[BEEF-vdW] Sr2AsBr (R-3m) (remark: without LO-TO splitting): highest Γ-point phonon frequency = 154 1/cm